## monoclinic barium yttrium lithium telluride (BaYLiTe3) (P2_1/m), on the lattice of BaYLiSe3
B1WC results
calculated lowest direct bandgap: 1.131 eV